| Compound | Symmetry | Case | Theory | Remark | Result |
|---|---|---|---|---|---|
| CaMgSi2P4 | I-4 | (100) surface, 12.6 Å film | TASK | - | ionization potential (IP) 5.5 eV |
| orthorhombic Cd2Mg2S3Se | Cmmm | neutral V_Se, 32-atom cell, chemical potentials of the pure elements | PET-OMAD-S+D3(BJ) (machine-learned potential) | - | formation enthalpy 2.8 eV |
| orthorhombic Au5SnY6 | Cmmm | - | PBEsol | - | bulk modulus B_0 90 GPa |
| TaPt3S4Se4 | P3m1 | neutral Pt vacancy (site 1 of 3), 36-atom cell | r2SCAN+D3(BJ) | - | average DOS within approximately ±0.4 eV of the Fermi level 0.414 states/eV per atom |
| rhombohedral CGaTi6 | R-3 | N_C, 1-in-4 replacement | r2SCAN+SOC | - | average DOS within approximately ±0.4 eV of the Fermi level 0.906 states/eV per atom |
| RbGeVCl6 | P312 | - | HLE16 | doubtful | orientationally averaged effective hole mass (harmonic average) 5.289 m₀ |
| chalcopyrite ZnSiP2 | I-42d | Bi substituting for Si, 1 in 8 | PBEsol | doubtful | net spin magnetisation per cell 0.075 μB; highest spin magnetic moment among all atomic sites 0.006 μB |
| La2NiSn4 | Amm2 | (010) surface, 11.3 Å film | SOGGA | - | average DOS within approximately ±0.2 eV of the Fermi level 0.818 states/eV per atom |